First-principles data

We ran HSE06 ΔSCF on r²SCAN+rVV10 geometries on a surface O atom (bonded to Si; accepting an H bond from N, accepting an H bond from O; 0.4 Å below the adsorbate-free surface's top heavy atom) beside reacted HNMe2 (turned into C2H8N (with H from the slab, with no bond to the surface)) on α-quartz SiO2(10-10) bearing 7.6 vicinal Si-OH per nm² (at a coverage of 0.76/nm²) (remark: its lab check passed, but had no case like this; other products may be lower) and found that its O 1s binding energy (referenced to the vacuum level of the adsorbate-free surface, calibrated to one measured line) is 536.18 eV and its O 1s CLS relative to the substrate component is -1.91 eV. When a surface O atom (bonded to H and Hf, and to In of the adsorbate; 0.1 Å above the adsorbate-free surface's top heavy atom) beside intact adsorbed InCl3 on hydroxylated monoclinic HfO2(-111), with 2.3 terminal OH and 2.3 bridging OH per nm² (coverage 0.76 per nm²) is calculated with r²SCAN ΔSCF on r²SCAN+rVV10 geometries (remark: its lab check passed, but had no case like this), the O 1s binding energy (referenced to the vacuum level of the adsorbate-free surface, calibrated to one measured line) is 536.70 eV, the O 1s CLS relative to the substrate component is 1.50 eV, the initial-state O 1s chemical shift referenced to the substrate signal is 0.52 eV and the final-state contribution to the O 1s core-level shift relative to the substrate peak is 0.98 eV. When a surface O atom (bonded to H and 3 Zn; 0.1 Å below the adsorbate-free surface's top heavy atom) beside reacted acetylacetone (enol) (split into C5H7O2 (on Zn) and H (on O)) on clean (10-10) surface of wurtzite ZnO (at a coverage of 0.75/nm²) is calculated with r²SCAN ΔSCF on r²SCAN+rVV10 geometries (remark: other products may be lower), the O 1s binding energy (referenced to the vacuum level of the adsorbate-free surface, calibrated to one measured line) is 537.54 eV, the O 1s CLS relative to the substrate component is 2.07 eV, the initial-state O 1s chemical shift referenced to the substrate signal is 0.96 eV and the final-state contribution to the O 1s core-level shift relative to the substrate peak is 1.11 eV. We ran PBEsol ΔSCF on r²SCAN+rVV10 geometries on an O atom (in C9H21O3Ti; bonded to C and Ti, and to Zr of the surface; one of 2 alike) of reacted Ti(OiPr)4 (split into C9H21O3Ti (on O and Zr) and C3H7O (on Zr)) on bare m-ZrO2(-111) surface (at a coverage of 0.56/nm²) (remark: its lab check passed, but had no case like this; other products may be lower) and found that its O 1s binding energy (referenced to the vacuum level of the adsorbate-free surface, calibrated to one measured line) is 536.80 eV and its O 1s CLS relative to the substrate component is 1.46 eV.